Simulation summary

Crystal & Space group & System & Functional & Volume [Å^3/atom] \\
\hline
In$_{3}$Sc$_{4}$N$_{7}$ & C2/m & - & DFT (PBE) & 12 \\
GaInPSb & R3m & -2.4% strain applied along the [0001] axis & PBE+D3(BJ) & 27 \\
Mo$_{2}$W$_{3}$ & C2/m & biaxially strained by -0.8% in the (001) plane & DFT (PBEsol) & 15 \\
Pt2Ni2GeSi3 & Pm & -1% uniaxial strain along [100] & DFT (PBE) & 14 \\